Formula & Symmetry & System & Theory & Result \\
\hline
CClN & Pmmn & under 6 GPa & HSE06+D3 & lowest optical phonon at the zone centre (negative if imaginary) 101.4 cm⁻¹ \\
CaYLiS3 & C2/m & - & SevenNet-l3i5 (machine-learned potential) & lowest optical phonon at the zone centre (negative if imaginary) 81.16 cm⁻¹ \\
ordered In₀.₅Ga₀.₅MoO₄ & P3̄m1 & - & PBEsol & lowest optical phonon at the zone centre (negative if imaginary) 20.49 cm⁻¹; mean electronic relative permittivity 3.801; long-wavelength refractive index (mean over directions) 1.950; birefringence (extraordinary less ordinary index) -0.110 \\
CdMgS2 & P4/mmm & - & LDA & lowest optical phonon at the zone centre (negative if imaginary) 77.89 cm⁻¹ \\